With a mean-field microkinetic model on optB88-vdW//rev-vdW-DF2 (worse than guessing on published processes), we obtain for thermal ALD of Ni2Al3 on Al-terminated Ni2Al3(10-11) from Ni(acac)2, then Al(N(CH3)2)3, then H2 (doses: 10 Pa for 2 s then 100 Pa for 10 s then 100 Pa for 10 s, with 5 s purges, acac: acetylacetonate) (remark: this model missed its lab check; the precursor already loosens a ligand as it lands; the model has no sink for the precursor's carbon, so any that stays limits growth; saturation is unsure, as dense layers rebuild the surface; no growth of Ni2Al3, with solid C favoured; that may be false, as this functional puts deposition too far uphill) a net GPC (Al, 200 °C) of 0.00 atoms/nm² and a net GPC (Ni, 200 °C) of 0.00 atoms/nm².
Calculations on an O atom (bonded to 2 In and 2 Zn; 3.47 Å from the defect) at an O vacancy (charge 0; the missing O was bonded to 5 Zn; nearest metals Zn at 1.7 Å, Zn at 1.8 Å, Zn at 2.0 Å, Zn at 2.1 Å and Zn at 2.5 Å) in amorphous In-Zn oxide (In:Zn = 1:2) with HSE06 on r²SCAN geometries (remark: such values missed their lab check; a learned potential made the glass; it may ionize in a larger cell) yield a ¹⁷O QCC (C_Q) of -3.83 MHz.
With r²SCAN + T-matrix and Boltzmann transport, we obtain for S substituting for O (SO) in alpha-Al2O3 in R-3c, #167 (charge +4, S relaxed off the site, like an interstitial beside a vacancy, no free-carrier scattering, 1e20 defects/cm³, averaged over directions) (remark: this method missed its lab check on dopants that give free carriers; the defect's scattering is probably a little low) a phonon heat conductivity at a temperature of 200 K of 37.2 W/mK, a phonon heat conductivity at a temperature of 400 K of 18.8 W/mK and a phonon heat conductivity at a temperature of 600 K of 13.5 W/mK.
Calculations on an O atom (bonded to 3 In; to 3 In and 1 Zn without the defect; 2.74 Å from the defect) at an O vacancy holding one H (charge -1; as H on metal; the missing O was bonded to 3 In; nearest metals In at 1.8 Å, In at 2.2 Å, In at 2.2 Å, In at 2.9 Å and In at 3.6 Å) in amorphous In-Ga-Zn oxide (In:Ga:Zn = 10:1:1) with HSE06 on r²SCAN geometries (remark: such values missed their lab check; a learned potential made the glass; it may ionize in a larger cell; metals trap two of the electrons, and in HSE06 such forms are almost never as stable as charge +1) yield a ¹⁷O QCC (C_Q) of 3.37 MHz.